{"formula": "t-Hf0.5Zr0.5O2 (space group P42/nmc) with 3.12% Si on cation sites and 3.12% uncompensated V_O per O site", "case": "stress-free, one quasi-random Zr16Hf15SiO62 cell", "xc": "r2SCAN+rVV10", "mean Born effective charge of Si [e]": 3.73, "mean Born effective charge of Hf [e]": 5.39, "mean Born effective charge of Zr [e]": 5.14, "mean Born effective charge of O [e]": -2.69}
{"formula": "formation of cyclo[C(CHCH)CHCHCHCH]* and H* from cyclo[C(CHCH2)CHCHCHCH]* on the Ir(111) facet", "xc": "rev-vdW-DF2", "remark": "not checked against measurements", "reaction energy (each species adsorbed separately) [eV]": 0.07}
{"formula": "zinc-blende Ge0.5Si0.5", "case": "Sb_{Ge} center, ordered model, charge +1", "xc": "DFT (PBEsol)", "distance from Sb to Si (the 4 nearest Si) [Å]": 2.57, "stretching force constant between Sb and Si (the 4 nearest Si) [eV/Å²]": 6.8}
{"formula": "amorphous SiO_x (x = 1.5) in a supercell of composition Si44O66", "case": "reaction Si-Si + NH3 → Si-NH2 + H-Si of one molecule with one Si-Si bond, at one 2.34 Å bond picked as typical, with the attacked Si bonded to 2 O and 2 Si, and the leaving Si to 4 Si at angles of 96°, 97° and 104° to the bond", "xc": "r2SCAN+rVV10", "remark": "barely checked against measurements; the glass is a bond-switching model; other bonds change too; probably about 0.2 eV too low, to judge by coupled cluster on molecules; the highest of 2 saddles; includes the molecule's move from another atom, where it may react more easily", "activation barrier (from the molecule's lowest state beside the bond) [eV]": 3.20}
{"formula": "β-Si3N4 (0001) surface with NH2 and NH densities of 6.0 and 6.0 nm⁻², respectively", "case": "reaction N-H* + SiH(NMe2)3 → N-SiH(NMe2)2* + HNMe2 (first ligand exchange), 1.50 nm² cell", "xc": "HSE06-D3(BJ)//r2SCAN+rVV10", "remark": "not checked against measurements", "adsorption energy before reaction (negative if bound) [eV]": -0.68, "reaction energy (from the separated reactants to the separated products) [eV]": -0.61, "reaction energy (from the separated reactants to the adsorbed products, before desorption) [eV]": -0.98, "desorption energy of the gaseous product [eV]": 0.37}
{"formula": "antiparallel bilayer of H-WTe2 on H-MoTe2 in AbA CbC stacking", "case": "sites lettered from the bottom, anions in capitals, strained to a common lattice", "xc": "rev-vdW-DF2", "remark": "not checked against measurements", "valence band maximum relative to the vacuum above [eV]": -4.907, "conduction band minimum relative to the vacuum above [eV]": -3.922}
{"formula": "silicon (100) surface, initially bare with p(2×2) buckled dimers, after adsorption of 3.4 × 10¹⁴ HCl molecules/cm²", "case": "1.18 nm² cell", "xc": "RPBE//r2SCAN+rVV10", "remark": "r2SCAN+rVV10 missed its lab check on level shifts", "shift of the vacuum level from the unmodified surface (against the potential deep in the slab) [eV]": 0.33}
{"formula": "the gas-phase dissociative electron attachment e⁻ + CCl4 → CCl3 + Cl⁻", "xc": "B2GP-PLYP-D3(BJ)//ωB97X-D3(BJ)", "remark": "not checked against measurements", "thermochemical threshold energy at 0 K [eV]": -0.71}